Computed values

DFT (r2SCAN) gives Sc2Ir3Ge (R-3m, #166) a n(Ge 4p) per atom summed over filled states of 2.9 and a band center ε_4p − EF of occupied Ge states of -4.80 eV.

r2SCAN+U predicts that Pu2Br2Cl3 (C2/m, #12) has a n(Pu 6d) per atom summed over filled states of 1.5, a n(Pu 5f) per atom summed over filled states of 5.6, a band center ε_5f − EF of occupied Pu states of -1.40 eV, a n(Br 4p) per atom summed over filled states of 5.3, a band center ε_4p − EF of occupied Br states of -4.22 eV and a n(Cl 3p) per atom summed over filled states of 5.3.

r2SCAN+rVV10 gives NaGaCl4 (P212121, #19) a n(Ga 4s) per atom summed over filled states of 0.8, a normalized first moment of the occupied Ga 4s projected density of states about the VBM of -7.44 eV, a n(Ga 4p) per atom summed over filled states of 1.5, a n(Cl 3p) per atom summed over filled states of 5.5 and a normalized first moment of the occupied Cl 3p projected density of states about the VBM of -1.28 eV.

DFT (r2SCAN) predicts that SrLaAuSi3 (Fmmm, #69) has a n(La 5d) per atom summed over filled states of 2.3, a band center ε_5d − EF of occupied La states of -2.44 eV, a n(La 4f) per atom summed over filled states of 0.2, a band center ε_4f − EF of occupied La states of -2.07 eV, a n(Au 5d) per atom summed over filled states of 9.6 and a band center ε_5d − EF of occupied Au states of -5.65 eV.

r2SCAN+U gives Rb3VF6 (C2/m, #12) a n(Rb 4p) per atom summed over filled states of 6.0, a normalized first moment of the occupied Rb 4p projected density of states about the VBM of -10.46 eV, a n(V 3d) per atom summed over filled states of 2.9, a normalized first moment of the occupied V 3d projected density of states about the VBM of -2.35 eV, a n(F 2p) per atom summed over filled states of 5.7 and a normalized first moment of the occupied F 2p projected density of states about the VBM of -4.51 eV.

DFT (r2SCAN) predicts that Rb3Y(IO3)6 (P-1) has a n(O 2p) per atom summed over filled states of 5.0 and a normalized first moment of the occupied O 2p projected density of states about the VBM of -2.24 eV.

DFT (r2SCAN) predicts that GdAg6O8Cl (Fm-3m, #225) has a n(Ag 4d) per atom summed over filled states of 9.3, a band center ε_4d − EF of occupied Ag states of -4.14 eV, a n(Gd 5d) per atom summed over filled states of 1.1, a band center ε_5d − EF of occupied Gd states of -4.31 eV, a n(Gd 4f) per atom summed over filled states of 7.1 and a band center ε_4f − EF of occupied Gd states of -3.47 eV.

DFT (r2SCAN) gives Mg2AlSn (I4/mmm) a n(Al 3p) per atom summed over filled states of 2.7, a band center ε_3p − EF of occupied Al states of -3.24 eV, a n(Sn 5s) per atom summed over filled states of 1.6, a band center ε_5s − EF of occupied Sn states of -7.54 eV, a n(Sn 5p) per atom summed over filled states of 3.4 and a band center ε_5p − EF of occupied Sn states of -3.40 eV.